Simulation summary

According to PBE+D3(BJ), ordered Cd0.5Hg0.5BrI in P-4m2 (under uniaxial strain of -1% in the [110] direction) has an energy relative to the unstrained structure of 0.085 meV/atom and a uniaxial stress (tension positive) of -0.065 GPa.

According to PBEsol, K2Rb2PCl in R-3m (remark: doubtful: it includes the strain energy of another functional's geometry) has a formation enthalpy of -0.71 eV/atom.

According to PBEsol, TaYO4 in P-4m2 has a wavenumber of the lowest-lying optical phonon at the Brillouin zone centre (negative if imaginary) of -163.2 cm^-1.

According to PBEsol, ordered Ba0.5Sr0.5ZrS3 in P-6m2 (pressure: 2 GPa) has a V/N of 23.0 Å³ per atom.

According to r2SCAN, CdScGe in P63mc (using the ScAuGe cell parameters) has a DOS within ~0.2 eV of EF of 0.497 states/eV per atom.

At the GLLB-SC level, ordered Hf0.75Zr0.25O2 in P-4m2 (pressure: 12 GPa) shows a computed band gap Eg of 7.49 eV.

According to PBE+D3(BJ), VWSe4 in P-6m2 has a formation enthalpy of -0.62 eV/atom.

According to WC, a free-standing 2D crystal of BiSb5Te9 (uniaxially strained by +2% along a shortest lattice vector, transverse dimensions unchanged) has a computed band gap Eg of 0.57 eV.

At the PBE level, SnLa2 in P63/mmc (using the La2Pb cell parameters) shows a wavenumber of the lowest-lying optical phonon at the Brillouin zone centre (negative if imaginary) of 39.64 cm^-1.

According to PBE, Cu7InO4 in C2/m has a V/N of 14.7 Å³ per atom.

At the SCAN level, Si5C3Ge2 in R3m (+3% equibiaxial strain in (0001)) shows a DOS within ~0.2 eV of EF of 0.177 states/eV per atom.

At the PET-OMat-S (machine-learned potential) level, NbW3CrN5 in P3m1 (-1% biaxial strain in the (0001) plane) shows an energy relative to the unstrained structure of 3.707 meV/atom and a ⟨σ∥⟩ (tension positive) of -5.934 GPa.